Calculated properties

Compound & Symmetry & Case & Method & Remark & Result & measured \\
\hline
Zr$_{3}$MoN$_{4}$ & No. 187 & (11-20)-oriented surface, 7.8 Å thick & PBE & - & average nearest-neighbor distance ⟨d$_{NN}$⟩ 2.136 Å; distance between the top and bottom atomic planes of the slab 6.284 Å; shortest interatomic contact 2.025 Å & - \\
PdZnAl4 & R-3m & (11-20) surface, 8.3 Å film & PBEsol & - & near-Fermi-level density of states (DOS, window half-width ≈ 0.2 eV) 0.442 states/eV per atom & - \\
NiAs-type zirconium monotelluride & - & (11-20)-oriented surface, 5.6 Å thick & PBE & - & average nearest-neighbor distance ⟨d$_{NN}$⟩ 2.841 Å; distance between the top and bottom atomic planes of the slab 4.209 Å; shortest interatomic contact 2.769 Å & - \\
ordered Al$_{0.5}$In$_{0.5}$N & No. 123 & - & PET-MAD-S 1.6 (machine-learned potential) & - & frequency of the highest optical mode at Γ in the computed cell 665.0 cm^-1 & - \\
VPtSi & - & slab model of the (110) surface, thickness ≈ 8 Å, indices referred to the ordered cell, Nb substituted for the outermost Si & vdW-DF-C09 & - & magnetization M 0.3 μ_B/atom & - \\
ThPt2Si2 & Immm & under -1.2% of biaxial strain in the (100) plane & LDA & - & near-Fermi-level density of states (DOS, window half-width ≈ 0.4 eV) 0.517 states/eV per atom & - \\
ellisite (Tl$_{3}$AsS$_{3}$) & - & - & PET-MAD-S 1.6 (machine-learned potential) & - & enthalpy of formation -0.4 eV per atom & - \\
zinc blende gallium(III) antimonide & No. 216 & (110)-oriented surface, 6.6 Å thick & HSE06 & - & electron affinity 4.3 eV & electron affinity = 4.06 eV (single crystal, (110) face, photoelectric threshold minus gap) \\
Si3GeSn2 & P3m1 & (11-20) surface, 8.2 Å film, hydrogen-capped & PBEsol & - & surface energy γ relative to the bulk crystal and gas-phase H$_{2}$ 0.068 J/m^2 & - \\
ordered GeSe$_{0.5}$S$_{1.5}$ & No. 8 & - & PBE+D3(BJ) & - & volume 26 Å³ per atom & - \\
ordered Zr$_{0.5}$Ti$_{0.5}$N & No. 166 & - & LDA & - & volume 10 Å³ per atom & - \\
IrO2 & P42/mnm & Ga substituting for Ir, 1 in 8 & r2SCAN & - & near-Fermi-level density of states (DOS, window half-width ≈ 0.4 eV) 0.452 states/eV per atom & - \\
Ag$_{2}$CS$_{3}$ & No. 36 & - & LDA & doubtful: the gap is so narrow that the bands may be inverted & orientationally averaged effective hole mass (harmonic average) 0.635 mₑ & - \\
InGa3SeS3 & P3m1 & - & LDA & - & calculated widest gap in the density of states around E$_{F}$ 0.922 eV; calculated ε(lowest unoccupied) − ε(highest occupied) 0.922 eV & - \\
RhCo & No. 166 & nickel substitutional on cobalt, substitution level 1/16 & PBEsol & - & lattice parameter a 2.603 Å; unit cell dimension c 12.49 Å; average distance from the impurity site to the 12 nearest atoms 2.589 Å; relative change in mean atomic volume -0.008 % & - \\
NiPt & - & slab model of the (100) surface, slab thickness ca. 9 Å, Miller indices {111} in the underlying cubic lattice, Pd substitution at the outermost Pt positions & r2SCAN & - & magnetization M 0.6 μ_B/atom & - \\
BeCd$_{3}$Zn$_{2}$S$_{6}$ & No. 156 & neutral zinc-on-cadmium antisite defect (site 2 of 3), calculated in a cell of 36 atoms & r2SCAN & doubtful: the cells may differ in a second way, such as a distortion that only some of them made, so their differences needn't come from the stated change & maximum change in position of a host atom 0.391 Å & - \\
Lu2AlGaB8 & Amm2 & - & PBEsol & - & Hill shear modulus 129.6 GPa; Hill-averaged Young's modulus 313.4 GPa; frequency of the highest optical mode at Γ in the computed cell 988.0 cm^-1; enthalpy of mixing ΔH$_{mix}$ from the Cmmm end members LuAlB$_{4}$ and LuGaB$_{4}$ 1.185 meV/atom; isotropic Poisson ratio (VRH) 0.209; speed of sound (longitudinal, polycrystalline) 6.835 km s⁻¹ & - \\
GeSSe & P3m1 & sheet, 3 layers & PBE+D3 & - & cleavage energy E$_{cl}$ 0.3 J/m^2 & - \\
PtNiGeSi & No. 99 & (110)-oriented surface, 7.1 Å thick & PBEsol & - & surface energy 0.8 J/m^2 & - \\
Bi2Te3-type indium sesquitelluride & - & - & PBE+D3(BJ) & - & lattice parameter a 4.286 Å; unit cell dimension c 28.27 Å & a = 4.27, c = 29.65 Å (tetradymite type, high-pressure phase) \\
zinc-blende GaAs & F-43m & (110) surface, 10.0 Å film & revPBE & - & electron affinity 4.0 eV & electron affinity = 4.07 eV (single crystal, (110) face, photoelectric threshold minus gap) \\
TiNbAlC & P-3m1 & Zr substituting for Nb, 12.5% Zr & r2SCAN & - & near-Fermi-level density of states (DOS, window half-width ≈ 0.4 eV) 0.329 states/eV per atom & - \\
ScIn$_{3}$Te$_{4}$ & - & slab model of the (100) surface, approx. thickness 8 Å, Se instead of the outermost Te & PW91 & - & calculated direct gap E$_{g}$,dir 1.010 eV & - \\